Calculated properties

(110) monoclinic wolframite scandium niobate surface, t_film = 7.3 Å / MACE-MPA-0+D3(BJ) (machine-learned potential) / specific surface energy: 1.5 J/m²
Nb2Co7 [C2/m], (001) surface, 11.7 Å film / r²SCAN (remark: doubtful) / net magnetic moment μ: 1.1 μB per atom
α-cristobalite SiO2 [P41212], (101) surface, 4.1 Å film / HSE (remark: doubtful) / EA: 2.2 eV [lab value: SiO2 (phase not stated): electron affinity 0.9 eV]
TiMoAl2 [Imm2], (010) surface, 10.5 Å film / HSE / calculated electronic band gap: 0.0 eV
Mo2WS3Se3 [P3m1], neutral S-on-Mo antisite defect (SMo) (next to 3 S and 3 Se), 36-atom supercell / r2SCAN+D3(BJ) (remark: doubtful: the moment doesn't fit the electron count, so bands are partly filled on this k-mesh) / cell spin magnetic moment: 0.502 Bohr magnetons / highest spin moment of any atom: 0.099 Bohr magnetons
Hf5TiN6 [P2/m], neutral Hf vacancy (site 3 of 3), 24-atom cell / mBEEF / density of electronic states g(E) within roughly 0.4 eV on either side of the Fermi level: 0.288 states/eV per atom
Hf2RuRh [Fm-3m] / GGA-PBEsol / ΔH_f: -0.8 eV/atom
AuRh4Ti3 [R-3m], neutral Au-on-Rh antisite defect (AuRh) (11-fold site), 32-atom simulation cell, with respect to the elemental phases / PET-OMAD-S (machine-learned potential) / formation energy: 1.1 eV
Nb5Mn4Ru [P4/mmm], (110) surface, 6.5 Å film / HISS (remark: doubtful) / WF: 4.4 eV
(10-10) AlAuNiHf surface [P-3m1], t_film = 3.7 Å / TM / WF: 4.0 eV
(001) CuBaBSe3 surface [C2/m], t_film = 7.1 Å / GGA-PBEsol / EA: 3.4 eV
SrBeF4 [P21/c], Al substituting for Be, 1 in 8 / r2SCAN+D3(BJ)-ATM / calculated maximum gap around the Fermi energy: 5.632 eV / calculated E_gap (HOMO-LUMO): 1.914 eV
AuBa2O2F [R-3m] / HSE / Voigt–Reuss–Hill shear modulus: 11.87 GPa / polycrystalline Young's modulus (Hill): 32.80 GPa / single-crystal elastic constant C11: 75.00 GPa / single-crystal elastic constant C12: 52.46 GPa / single-crystal elastic constant C13: 34.10 GPa / single-crystal elastic constant C33: 48.91 GPa
Sn [P63/mmc], (0001) surface, 7.6 Å film, hydrogen-capped / PBEsol+D3 / ionisation energy: 4.5 eV
(11-20) cesium tribromide surface [R-3m], t_film = 9.6 Å / LDA (remark: doubtful: it includes the strain energy of another functional's geometry) / specific surface energy: 0.2 J/m²
(100) Cd2MgS2Se surface [Imm2], t_film = 10.4 Å / HISS / EA: 3.7 eV
ordered Hf1.75Ti1.25N4 [Pm] / HSE / average volume per atom: 11 A^3/atom
Ta5Se4 [I4/m] / PET-MAD-S 1.6 (machine-learned potential) / Voigt–Reuss–Hill shear modulus: 75.00 GPa / polycrystalline Young's modulus (Hill): 189.0 GPa / single-crystal elastic constant C11: 209.9 GPa / single-crystal elastic constant C12: 89.67 GPa / single-crystal elastic constant C13: 90.05 GPa / single-crystal elastic constant C33: 223.9 GPa
Mo4S7Se [P3m1], neutral Mo vacancy (site 4 of 4), 36-atom cell / LDA / cell spin magnetic moment: 0.000 Bohr magnetons / highest spin moment of any atom: 0.000 Bohr magnetons
(100) AlPt2Sc3 surface [Immm], t_film = 7.1 Å / vdW-DF3-opt1 / WF: 3.7 eV
SnCaBa [Pnma] / vdW-DF3-opt1 / calculated electronic band gap: 0.3 eV
zinc thiogallate [Cm] / rev-vdW-DF2 / calculated electronic band gap: 0.0 eV
TaPt2Pd [Pmmn] / OFR2 / calculated electronic band gap: 0.0 eV
(110) Ni2La2O5 surface [P42/m], t_film = 9.3 Å / HSE / calculated direct band gap: 2.153 eV